Computed values

formula  system  method  maximum excursion d_max of the primary knock-on atom (PKA) following a recoil of 6.91 eV [Å]  maximum excursion d_max of the primary knock-on atom (PKA) following a recoil of 11.9 eV [Å]  maximum excursion d_max of the primary knock-on atom (PKA) following a recoil of 17.2 eV [Å]  maximum excursion d_max of the primary knock-on atom (PKA) following a recoil of 20.6 eV [Å]  maximum excursion d_max of the primary knock-on atom (PKA) following a recoil of 24.8 eV [Å]  maximum excursion d_max of the primary knock-on atom (PKA) following a recoil of 29.7 eV [Å]
WSe2 (tungsten diselenide)  lattice Se atom given an initial recoil energy, 2H, PKA with 3 W neighbours, 150 atoms, T = 0 K, r2SCAN+rVV10 lattice, ≈3° from one bond vector, heading into that neighbour, 3° from the closest bond vector, θc = 46°, passing 0.1 Å from the W atom 2.5 Å ahead  r²SCAN molecular dynamics  0.70  1.12  1.44  1.64  1.88  2.18